Calculated properties

According to r2SCAN on HSE06 geometries, C_O-La_Zr in monoclinic zirconia (charge 0, spin 1/2, on the O site with 4 Zr at a mean 2.21 Å, about C1 symmetry, nucleus: O with 3 Zr at 2.03 to 2.16 Å, 4.55 Å from the atom with the most spin) has a quadrupole coupling eQVzz/h of ¹⁷O of -0.77 MHz and a net spin on the atom (in its Voronoi cell) of 0.016 electrons. At the HSE06 hybrid DFT level, Lu on Hf's site next to Sn on Hf's site in monoclinic HfO2 (P21/c) (charge 0, spin 1/2, about C1 symmetry, nucleus: O with 3 Hf at 2.05 to 2.13 Å, 2.76 Å from the atom with the most spin) (remark: the sign means little, as η is near 1) shows a quadrupole coupling eQVzz/h of ¹⁷O of -0.66 MHz and a field-gradient asymmetry η of 0.93. According to PBEsol on HSE06 geometries, Zn on Al's site next to interstitial Cu in alpha-Al2O3 (R-3c) (charge +1, spin 1/2, about C1 symmetry, nucleus: O with 3 Al at 1.85 to 2.03 Å, 1 Cu at 1.96 Å and 1 Zn at 2.13 Å, 1.96 Å from the atom with the most spin) (remark: the sign means little, as η is near 1) has a quadrupole coupling eQVzz/h of ¹⁷O of -2.29 MHz. According to r2SCAN on HSE06 geometries, Ge_La-Oᵢ in hexagonal lanthanum oxide (P3̄m1) (charge 0, spin 1/2, about C1 symmetry, nucleus: O with 4 La at 2.31 to 2.62 Å, part of the defect, 5.65 Å from the atom with the most spin) (remark: this charge is never the stable one) has a quadrupole coupling eQVzz/h of ¹⁷O of -1.46 MHz and a net spin on the atom (in its Voronoi cell) of 0.000 electrons.